- magnesium carbide (MgC2) [P42/mnm]: DFT (r2SCAN) lowest optical phonon at the zone centre (negative if imaginary) -109.7 cm⁻¹, mean electronic relative permittivity 3.908, long-wavelength refractive index (mean over directions) 1.977, birefringence (extraordinary less ordinary index) -0.157
- BaGeHIn [P3m1]: PET-OMAD-S (machine-learned potential) (remark: without LO-TO splitting) highest zone-center phonon frequency 965 cm⁻¹
- CaRhCu4 [F-43m]: hybrid DFT (HSE06) computed band gap 0.00 eV
- ordered In0.25Ga0.25Al0.5Sb [I-4]: DFT-PBEsol bulk modulus 50 GPa
- ordered Mg0.25Zn0.75Se0.75Te0.25 [Amm2], +1.5% biaxial strain parallel to (001): DFT (r2SCAN) longest distance from Mg to its first shell of neighbours 2.610 Å, strain normal to the (001) plane -1.831 %
- potassium magnesium phosphide (KMg4P3) [R-3m]: DFT-PBEsol lowest optical phonon at the zone centre (negative if imaginary) 94.45 cm⁻¹, mean electronic relative permittivity 6.919, long-wavelength refractive index (mean over directions) 2.631
- mercury tin chloride (HgSnCl6) [R-3]: DFT (r2SCAN) (remark: without LO-TO splitting) highest zone-center phonon frequency 307 cm⁻¹
- intermetallic YNi2In4 [I4/mmm]: WC density of states within about 0.2 eV of the Fermi level 0.645 states/eV per atom